We ran optB88-vdW//rev-vdW-DF2 on the conversion of adsorbed O3 to adsorbed O2 plus adsorbed oxygen on Ru(10-15) covered beforehand by 2.2 TMM per nm² (1.35 nm² cell, tmm: trimethylenemethane) (remark: the same calculation in rev-vdW-DF2 missed its lab check on clean surfaces' barriers; the layer rearranges into a lower form than its reference; an adsorbed state may be short-lived; it may split as it lands; the layer has a lower arrangement that the search missed; the layer rearranges into a higher form than its reference, and a lower one may exist; the search may have missed a lower arrangement of the layer; the barrier may be far too high, as the top wasn't joined to the reactant; no saddle, as the path falls straight to the products; further bonds break past the saddle) and found that its energy of the proposed path's top above the separately adsorbed products is 4.15 eV.

When the reaction O3* → O2* + O* on Rh(211) precovered with 1.7 (Cp) per nm² (1.78 nm² cell) is calculated with rev-vdW-DF2 (remark: this method missed its lab check on clean surfaces' barriers; it may split as it lands; the search may have missed a lower arrangement of the layer; no saddle was found on the path), the energy of the proposed path's top above the separately adsorbed products is 2.86 eV.

We ran optB88-vdW//rev-vdW-DF2 on the dissociation Si3H8* → SiH3SiH2SiH2* + H* on the mixed Ni/Si-terminated NiSi(111) surface precovered with 1.9 dmap per nm² (1.54 nm² cell, dmap: 1-dimethylamino-2-propoxide) (remark: the same calculation in rev-vdW-DF2 missed its lab check on clean surfaces' barriers; the layer rearranges into a lower form than its reference; the layer has a lower arrangement that the search missed; getting through the layer probably has a higher barrier; no saddle, as the path falls straight to the products) and found that its energy of the proposed path's top above the separately adsorbed products is 1.55 eV.

We ran r2SCAN+rVV10//rev-vdW-DF2 on the reaction Si3H8* → SiH3SiH2* + SiH3* on Si-terminated tetragonal MoSi2(112) precovered with 14.5 F per nm² (1.24 nm² cell) (remark: the same calculation in rev-vdW-DF2 missed its lab check on clean surfaces' barriers; the surface itself rearranges; the layer rearranges into a higher form than its reference, and a lower one may exist; an adsorbed state may be short-lived; the layer has a lower arrangement that the search missed; counts from the reactant's rearranged layer; may include a further rebuilding of the surface; no saddle, and the path may rise further) and found that its energy of the proposed path's top above the separately adsorbed products is 2.25 eV.

When the reaction SiH4* → SiH3* + H* on Si-terminated CoSi2(111) precovered with 5.4 Co per nm² (1.12 nm² cell) is calculated with optB88-vdW//rev-vdW-DF2 (remark: the same calculation in rev-vdW-DF2 missed its lab check on clean surfaces' barriers; no saddle was found on the path), the energy of the proposed path's top above the separately adsorbed products is 0.79 eV and the energy of the proposed path's top relative to the gas-phase reactant is -1.55 eV.